Simulation summary

Ruddlesden–Popper La2Ag2Ti3O10 by r²SCAN + SOC => valence-band spin-splitting energy 0.00 meV, linear-in-k valence-band spin-splitting parameter 0.00 eV Å, spin-orbit-induced spin splitting in the conduction band 0.00 meV, SOC-induced spin-splitting parameter α (conduction band) 0.00 eV Å
C12H30N2O14 in P-1 by r²SCAN+rVV10 => computed band gap 3.72 eV
Cu2Al3 in P-3m1 by r2SCAN => spectral position of the reflectivity minimum 610 nm, minimum reflectance of the dip 57 %
RhPtIn4 in P4/mmm by r2SCAN => DOS at EF with SOC 0.41 per eV per atom
KPu3Cl8 in Pm-3m by r²SCAN+rVV10 => μ_0M_s 0.61 T, spin polarization of the density of states at the Fermi level 100 %
Ca2Au5Sn in I4mm by r2SCAN => density of states at the Fermi energy 0.38 per eV per atom
zinc in P6_3/mmc by r2SCAN => stiffness coefficient c11 212 GPa, stiffness coefficient c12 54.9 GPa, stiffness coefficient c13 55.1 GPa, stiffness coefficient c33 50.0 GPa, stiffness coefficient c44 31.6 GPa
La5Pb3Sb in P6_3/mcm by r2SCAN => average Bader charge of La 1.35 e, average Bader charge of Pb -1.77 e, average Bader charge of Sb -1.43 e
Nb6FeIn in Pm-3 by r2SCAN => V/N 17.7 Å³/atom
Y5Sc3S8 in R-3m by r2SCAN => V/N 19.8 Å³/atom
TiPt3Zn2 in P4/mmm by r2SCAN => V/N 14.6 Å³/atom
CaRhBi3 in Amm2 by r²SCAN+rVV10 => Rh 4d orbital occupancy per atom 8.5, Rh 4d-band center vs. EF (occupied states) -2.30 eV, Bi 6s orbital occupancy per atom 1.8, Bi 6s-band center vs. EF (occupied states) -10.95 eV, Bi 6p orbital occupancy per atom 3.4, Bi 6p-band center vs. EF (occupied states) -2.73 eV
V3C in Pmmn by r2SCAN => V 3d orbital occupancy per atom 3.9, V 3d-band center vs. EF (occupied states) -1.94 eV, C 2p orbital occupancy per atom 3.3, C 2p-band center vs. EF (occupied states) -4.43 eV
UPo3 in P2_1/m by HSE06 => computed band gap 0.41 eV
Ca5MgNi4 in C2/m by r2SCAN => orbital-resolved DOS at EF for Ca 3d (eV⁻¹ per Ca atom) 0.42, orbital-resolved DOS at EF for Ni 3d (eV⁻¹ per Ni atom) 0.65
In(SeO3)Cl in Pbca by r²SCAN+rVV10 => V/N 16.7 Å³/atom
ErCu2Ge2 in I4/mmm by r2SCAN (remark: metallic, and in good metals electrons carry most of the heat) => B/G 1.86, vl 4.69 km s⁻¹, vt 2.62 km s⁻¹, mean sound speed 2.92 km s⁻¹, Debye temperature (ΘD) 342 K, κph,min 0.86 W/mK
La3RhIn5 in P-62m by r2SCAN => minimum lanthanum–rhodium bond distance d_min 2.96 angstrom, minimum rhodium–indium bond distance d_min 2.97 angstrom, NN In–In separation 3.01 angstrom
Cd3Bi2Br2 in P-1 by r²SCAN+rVV10 => hull distance 104 meV/atom, E_coh per atom 2.07 eV/atom, mass density 6.85 g/cm3, heat of formation with spin-orbit effects included -0.332 eV/atom
Ca3PtAu in P2_1/c by r2SCAN => density of states at the Fermi energy 0.50 per eV per atom
AgAu5Zn6 in Immm by r2SCAN => volume-normalised absorption cross-section of a small spherical particle in water over 400–700 nm 17 μm²/μm³, volume-normalised absorption cross-section of a small spherical particle in water over 700–1350 nm 1.3 μm²/μm³
Ag2MgPdF6 in C2/m by r2SCAN => formation energy per atom -2.02 eV/atom
Nb3NiRu2 in Cmmm by r2SCAN => minimum niobium–nickel bond distance d_min 2.46 angstrom, minimum niobium–ruthenium bond distance d_min 2.66 angstrom
Ni2Pt in C2/m by r2SCAN => Pt magnetic moment 0.38 μB